Task: estimate the r2SCAN result for Ca16Mg12Ga [Cm].
Answer: 3d-projected local density of states at the Fermi level per eV per calcium atom 0.77, 4s-projected local density of states at the Fermi level per eV per gallium atom 0.026 and 4p-projected local density of states at the Fermi level per eV per gallium atom 0.66

Q: What does r2SCAN give for Sc4IrAl12 [Im-3m]?
A: The 3d-projected local density of states at the Fermi level per eV per scandium atom is 0.51, the 5d-projected local density of states at the Fermi level per eV per iridium atom is 0.19 and the 3p-projected local density of states at the Fermi level per eV per aluminum atom is 0.17.

Task: estimate the r2SCAN result for MgPd2 [I4/mmm].
Answer: 4d-projected local density of states at the Fermi level per eV per palladium atom 0.22

Q: What does r2SCAN give for Pd6Au5Te [Immm]?
A: The 4d-projected local density of states at the Fermi level per eV per palladium atom is 0.30, the 5d-projected local density of states at the Fermi level per eV per gold atom is 0.094, the 5s-projected local density of states at the Fermi level per eV per tellurium atom is 0.084 and the 5p-projected local density of states at the Fermi level per eV per tellurium atom is 0.56.

Q: What does r2SCAN give for CaMg2Au6 [Immm]?
A: The 3d-projected local density of states at the Fermi level per eV per calcium atom is 0.31 and the 5d-projected local density of states at the Fermi level per eV per gold atom is 0.057.

Q: What does r2SCAN give for Pd9InGa2 [P4/mmm]?
A: The 4d-projected local density of states at the Fermi level per eV per palladium atom is 0.81, the 5s-projected local density of states at the Fermi level per eV per indium atom is 0.18, the 5p-projected local density of states at the Fermi level per eV per indium atom is 0.16, the 4s-projected local density of states at the Fermi level per eV per gallium atom is 0.20 and the 4p-projected local density of states at the Fermi level per eV per gallium atom is 0.15.

Q: What does r2SCAN give for CaScIn2 [P4/mmm]?
A: The 3d-projected local density of states at the Fermi level per eV per scandium atom is 0.44, the 3d-projected local density of states at the Fermi level per eV per calcium atom is 0.20, the 5s-projected local density of states at the Fermi level per eV per indium atom is 0.031 and the 5p-projected local density of states at the Fermi level per eV per indium atom is 0.21.

Q: What does r2SCAN give for Ca2Ag7In12 [P-6]?
A: The 3d-projected local density of states at the Fermi level per eV per calcium atom is 0.30, the 4d-projected local density of states at the Fermi level per eV per silver atom is 0.052, the 5s-projected local density of states at the Fermi level per eV per indium atom is 0.11 and the 5p-projected local density of states at the Fermi level per eV per indium atom is 0.38.